First-principles data

S-doped Σ13 (431)[-111] symmetric tilt grain boundary of bcc Mo, GB solute coverage = 0.99 atoms nm⁻² by r2SCAN meta-GGA (remark: this method missed its lab check) → segregation energy at the most stable site, relative to the most stable site in bulk Mo (negative = bound) -2.10 eV
alpha-phase Al2O3 with a clean exposed (0001) plane, ordered monolayer of the alcohol C10H5F17O (R-OH → RO* + H*, R = 1H,1H,2H,2H-perfluorodecyl, H* on a surface anion), molecules packed at 2.04 per nm², 2 to a cell by rev-vdW-DF2 (remark: not checked against measurements; a surface atom has sunk, which raises the work function, and another form may be as low) → energy of reaction per attached molecule starting from the unfunctionalised substrate and the gas (negative if downhill) -2.89 eV, area-normalised energy of reaction between the uncoated substrate and the vapour (negative when exothermic) -5.9 eV/nm²
amorphous In-Ga-Zn oxide (In:Ga:Zn = 1:1:4), O atom (neighbours Zn at 1.93 Å (which has 3 O), Zn at 1.96 Å (4 O), In at 2.08 Å (6 O), Zn at 2.25 Å (5 O); 3.24 Å from the defect) at an O vacancy (charge +1; the missing O was bonded to 4 Zn; nearest metals Zn at 1.9 Å, Zn at 1.9 Å, Zn at 2.7 Å, Zn at 2.7 Å and Zn at 3.4 Å) by r2SCAN meta-GGA (remark: a learned potential made the glass; it may ionize in a larger cell; this form is never the stable one in HSE06) → Ns↑ − Ns↓ in the atom's PAW sphere 0.003 electrons, p-projected spin density integrated over the atomic PAW sphere 0.033 electrons
amorphous-phase InGaZnO4, Ga atom (bonded to 4 O; 3.52 Å from the defect) at an O vacancy (charge +2; the missing O was bonded to 1 Ga and 3 Zn; nearest metals Zn at 2.1 Å, Zn at 2.1 Å, Ga at 2.1 Å, Zn at 2.3 Å and Ga at 3.1 Å) by r2SCAN meta-GGA (remark: not checked against measurements; a learned potential made the glass; without the cell's charged background, about 0.2 eV higher per unit of positive charge; with the core hole its sign may differ) → Ga 1s binding energy shift in the initial-state approximation, relative to the Ga mean in the pristine film -0.59 eV, change in the atom's initial-state Ga 1s binding energy on introducing the defect 0.08 eV
β-Si3N4 in P63/m, Ge on Si's site next to O on N's site, charge 0, spin 1/2, on the N site with 3 Si at a mean 1.73 Å, about Cs symmetry, nucleus: Si with 4 N at 1.71 to 1.74 Å, 2.9 Å from the atom with the most spin, mean of 2 alike by DD-PBE0 on HSE06 geometries (remark: this charge is never the stable one; the isotropic part lacks core polarization) → ²⁹Si isotropic hf coupling (Axx + Ayy + Azz)/3 4.62 MHz, anisotropic ²⁹Si hyperfine constant b (A∥ = a + 2b) -0.43 MHz
gaseous RhCp2⁻, anion of: bis(cyclopentadienyl)rhodium by ωB97M-V//ωB97X-D3(BJ) → GS spin multiplicity 3
CH2CCHC* → CHCCHC* + H* on the Al-terminated θ-CuAl2(001) surface by harmonic transition-state theory on r²SCAN+rVV10//rev-vdW-DF2 (remark: the same calculation in rev-vdW-DF2 missed its lab check on barriers; the surface itself rearranges) → log10(kf/s⁻¹) at 200 °C -2.6, log10(kf/s⁻¹) at 300 °C 0.2, log10(kf/s⁻¹) at 400 °C 2.2, log10 of the reverse rate coefficient in s⁻¹ per surface site at 300 °C, for unit coverages of the reacting species 8.3
an isolated pair of neutral Ar and Nb atoms, lowest electronic state found by scalar-relativistic r²SCAN → E_HOMO at R = 0.6 Å -4.57 eV, E_HOMO at R = 0.7 Å -3.72 eV, E_HOMO at R = 0.8 Å -4.28 eV, E_HOMO at R = 0.9 Å -4.56 eV, E_HOMO at R = 1 Å -3.79 eV, E_HOMO at R = 1.1 Å -4.46 eV
non-crystalline In–Ga–Zn oxide with [In]:[Ga]:[Zn] = 5:1:6, In atom (bonded to 5 O; 3.73 Å from the defect) at interstitial H (charge -1; as H on metal; nearest metals Zn at 1.7 Å, Zn at 1.7 Å, Ga at 2.8 Å, Zn at 3.0 Å and In at 3.1 Å) by HSE06 on r²SCAN geometries (remark: such values missed their lab check, which had only other elements; a learned potential made the glass; usually not the lowest form at this charge) → ¹¹⁵In C_Q -285 MHz
isolated neutral Si–In atom pair, lowest state found, head-on (180° c.m. scattering), c.m. energies by scalar-relativistic MP2 (remark: not checked against measurements) → minimum approach distance at an energy of 1 eV 1.900 Å, minimum approach distance at an energy of 3 eV 1.774 Å, minimum approach distance at an energy of 10 eV 1.558 Å, minimum approach distance at an energy of 30 eV 1.300 Å, minimum approach distance at an energy of 100 eV 1.018 Å, minimum approach distance at an energy of 300 eV 0.789 Å
amorphous MoO3 with 4.1 OH per nm² (a model of molybdenum's native oxide), reaction O-H* + Ru(tmm)(CO)3 → O-Ru(CO)3(tmm·H)* (Ru(tmm)(CO)3 = tricarbonyl(trimethylenemethane)ruthenium) at a full inhibitor layer of (dimethylamino)trimethylsilane (bound by SiMe3(NMe2) + H* → SiC3H9* + C2H7N; 2.7 per nm²), less one molecule per cell,, 1.46 nm² cell, gas at 10 Pa by transition-state theory on HSE06-D3(BJ)//r²SCAN+rVV10 (remark: not checked against measurements; a structure isn't fully relaxed; from a constrained structure, not a true saddle; one patch of a glass that a learned potential made; the product can fall back, so it assumes a further step that takes 1 s; with estimated vibrations) → log10 of the net rate per site in s⁻¹ at 150 °C, ignoring competing reactions -5.4, log10 of the net rate per site in s⁻¹ at 250 °C, ignoring competing reactions -6.9, log10 of the net rate per site in s⁻¹ at 350 °C, ignoring competing reactions -7.9
an isolated pair of neutral Na and Lu atoms, lowest electronic state found, relative to the separate atoms by scalar-relativistic CCSD(T) (remark: not checked against measurements) → interatomic potential energy U(r) at r = 0.6 Å 616.1 eV, interatomic potential energy U(r) at r = 0.7 Å 351.9 eV, interatomic potential energy U(r) at r = 0.8 Å 212.9 eV, interatomic potential energy U(r) at r = 0.9 Å 136.1 eV, interatomic potential energy U(r) at r = 1 Å 90.62 eV, interatomic potential energy U(r) at r = 1.1 Å 61.36 eV
amorphous In-Ga-Zn oxide (In:Ga:Zn = 3:1:1), O atom (neighbours Ga at 1.88 Å (which has 4 O), In at 2.10 Å (4 O), In at 2.12 Å (5 O); 2.56 Å from the defect) at an O vacancy (charge +2; the missing O was bonded to 3 In; nearest metals In at 2.6 Å, In at 2.6 Å, In at 2.7 Å, In at 3.1 Å and In at 3.5 Å) by r²SCAN ΔSCF (remark: not checked against measurements; a learned potential made the glass; without the cell's charged background, about 0.2 eV higher per unit of positive charge) → ΔEB(O 1s) with respect to the pristine-film O average 0.80 eV
Al2Y in Fd-3m, Al vacancy by RPBE + dilute-defect thermodynamics with r²SCAN vibrations (remark: the same calculation in r2SCAN missed its lab check on diffusion in compounds) → log₁₀ of the thermal-equilibrium defect concentration per lattice site at 400 °C at exact stoichiometry -10.6, log10 of the equilibrium defect site fraction (per lattice site) at 400 °C, 0.2 at.% Al excess -13.2, log10 of the equilibrium defect site fraction (per lattice site) at 400 °C, 0.2 at.% Y excess -7.8
elementary step Mo((CH3)3CN)(NH2)* → Mo(NH2)* + (CH3)3CN* over β-Mo2N(001) with mixed Mo/N termination by rev-vdW-DF2 → TS Mo···N distance (bond cleavage) 2.84 Å, abs(ν_imag) at the TS, rigid slab 76 1/cm, net atomic Bader charges summed over the adsorbate in the transition state -0.90 e, ΔZPE‡ (forward) -0.03 eV
N3≡Si• dangling bond near the Si3N4/Al0.25Ga0.75N polar-face interfaces, interface 2, Al0.25Ga0.75N (000-1) (N face)/amorphous Si3N4, d = 5.1 Å into the Si3N4 by r2SCAN meta-GGA (remark: one site in one model; the glass itself may hold the carrier; the same calculation in HSE06 missed its lab check) → trap energy ET − EV for the 0/-1 transition, with respect to the Al0.25Ga0.75N valence band 2.65 eV
4H-SiC in #186, complex formed by a carbon-site vacancy and a germanium-on-silicon substitution, 4H polytype, charge -1, spin 1/2, on the hexagonal site of C and the hexagonal site of Si, about C1 symmetry, nucleus: Si with 3 C at 1.91 to 2.02 Å and 1 Si at 2.56 Å, 2.96 Å from the atom with the most spin by HSE06 hybrid DFT (remark: the isotropic part lacks core polarization) → smallest-magnitude principal value of the ²⁹Si hyperfine tensor 9.83 MHz, ²⁹Si hyperfine parameter A2 (principal values ordered by magnitude) 15.7 MHz, ²⁹Si A-tensor eigenvalue of greatest magnitude 16.2 MHz
gas-phase DEA reaction e⁻ + BaI → Ba + I⁻ by B2GP-PLYP-D3(BJ)//ωB97X-D3(BJ) (remark: not checked against measurements; the neutral has a lower form) → minimum energy thermochemically required for the reaction at 0 K 0.58 eV
CaZn2Si2 in I4/mmm, r2SCAN structure by HSE06 hybrid DFT → average Fermi velocity 9.65 ×10⁵ m/s
Y,Nb-codoped polar orthorhombic Hf0.5Zr0.5O2 (Pca2₁) with 12.5% Y and 12.5% Nb on the cation sites, stress-free, single Hf12Zr12Y4Nb4O64 special quasirandom structure, collective polarization reversal through the Pbcm intermediate with oxygen crossing the cation planes by r2SCAN meta-GGA (remark: the same calculation in r2SCAN+rVV10 missed its lab check; real films switch at far lower fields) → forward intrinsic coercive field (maximum-slope estimate from the switching path) 15.4 MV/cm, intrinsic Ec from the steepest slope of the path (backward) 15.6 MV/cm
Rh in #225, fluorine in an interstitial position, energetically preferred site, F with 4 neighboring Rh by r2SCAN meta-GGA (remark: rough, from a coarse k-mesh) → Ω_rel 14.8 Å3
aqueous conversion of [CoF2(OH)(H2O)3] (octahedral, singlet) to [CoF2(OH)(H2O)3] (octahedral, quintet) by PBE0-D3(BJ)/SMD//B3LYP-D4 with no outer waters (remark: not checked against measurements; a closed shell was kept, though an open one is lower) → standard Gibbs energy change (ΔG°, 25 °C) -44.0 kJ mol⁻¹
Li2BaSi in #59, after r2SCAN structural relaxation, unit cell with a < c < b by r²SCAN+SOC + Boltzmann transport with a constant mean free path (remark: the same calculation in r2SCAN missed its lab check; its Fermi surface is small, so slight doping could change this greatly; the mean Hall coefficient's sign depends on the scattering that is assumed; so anisotropic that a polycrystal's value can lie far from the mean) → ordinary low-field Hall coefficient RH for B ∥ a at 295 K (negative for electrons) -114 ×10⁻¹⁰ m³/C, low-field Hall coefficient R0 for H ∥ b at T = 295 K -132 ×10⁻¹⁰ m³/C, ordinary Hall coefficient R0 in the low-field limit (T = 295 K, H ∥ c, negative for electrons) 282 ×10⁻¹⁰ m³/C, direction-averaged ordinary low-field Hall coefficient RH at 295 K (negative for electrons) 12.1 ×10⁻¹⁰ m³/C
S segregated to the coincidence interface between Rh(111) and N-terminated wurtzite AlN(000-1), solute occupying the most compressed Rh site, one per 0.75 nm², surface cells matched 4:3, rotated by 30°, AlN strained -0.1% and -0.1% by r2SCAN meta-GGA (remark: not checked against measurements; an idealized interface, with no sites tried inside the AlN) → solute binding energy relative to a substitutional site in bulk Rh, negative if bound -1.15 eV
a-SiO2 (4.1 OH/nm²), reaction O-H* + PCl3 → O-PCl2* + HCl, 1.45 nm² supercell by optB88-vdW//r²SCAN+rVV10 (remark: not checked against measurements; one patch of a glass that a learned potential made; the slab has a lower form) → ΔEr for forming the adsorbed products from the non-interacting reactants -0.51 eV, reaction energy from the separated reactants to the separated products -0.13 eV, gaseous product desorption energy 0.38 eV
amorphous TiO2 with 4.1 OH per nm², reaction Ru(tmm)(CO)3 → Ru(tmm)(CO)2* + CO (Ru(tmm)(CO)3 = tricarbonyl(trimethylenemethane)ruthenium) at a full inhibitor layer of butylphosphonic acid (bound by BuPO3H2 + OH* → PC4H10O3* + H2O; 3.4 per nm²), less one molecule per cell,, 1.46 nm² cell by optB88-vdW//r²SCAN+rVV10 (remark: not checked against measurements; one patch of a glass that a learned potential made; the reference layer relaxed to a lower form) → ΔEr for forming the adsorbed products from the non-interacting reactants 1.82 eV, reaction energy from the separated reactants to the separated products 1.99 eV
zinc blende GaN with Mg on 4.17% of the cation sites and Hf on 4.17% of the cation sites, stress-free, one quasi-random Ga44Mg2Hf2N48 cell by GGA-PBEsol (remark: the same calculation in HSE06 missed its lab check) → computed band-gap energy (counting any defect levels) 1.46 eV
gaseous GeMe(OH)3 by PBE0-D3(BJ) → permanent electric dipole moment 0.28 D, HOMO eigenvalue -8.58 eV, computed HOMO-LUMO separation 7.98 eV, E_ZPE 204.9 kJ mol⁻¹, standard entropy S° at 298 K 371 J/(mol K), harmonic ν̃ of the most intense IR band 710 1/cm
GaSb in #216, interstitial Li at the intrinsic stacking fault on (111), in the q = +1 charge state by PBEsol on r²SCAN geometries (remark: not checked against measurements) → minimum segregation energy over sites in the planar fault, for the side of the polar fault on which the defect has the lower energy, negative if bound to the fault -0.009 eV, dopant segregation energy at the most favorable site near the fault, taken from the side of the polar fault with the lower dopant energy, negative values meaning segregation is favored -0.009 eV
single iridium adatom on a suspended hexagonal SiO2 bilayer without defects by HSE06+rVV10 on r²SCAN+rVV10 geometries (remark: not checked against measurements; the top is a crossing of two electronic states; assumes that the spin changes freely) → ΔE‡ for passage through the sheet from the most stable site 1.22 eV
rutile TiO2 with 2 Al for Ti and 1 O vacancy in 8 formula units, lowest arrangement found, (101) film at -2% biaxial strain, space group P1, the ideal rutile cell's axes by PBEsol on r²SCAN+rVV10 geometries (remark: this method missed its lab check) → optical dielectric constant along the a axis 5.71, ε^∞_bb 5.67, clamped-ion dielectric constant in the c direction 6.53
N on O's site in amorphous In2O3, at an O site originally bonded to In at 2.12 Å, In at 2.12 Å, In at 2.18 Å, In at 2.25 Å by HSE06 (relaxed in HSE06) (remark: a learned potential made the glass; not checked against measurements, and a related check on crystals missed; one site in one model) → incorporation energy of ½N2 into the O vacancy (initial charge 0, final charge -1, Fermi energy at the CBM, negative if exothermic) 0.37 eV, incorporation energy of ½N2 into the O vacancy (initial charge +2, final charge -1, Fermi energy at the CBM, negative if exothermic) 0.98 eV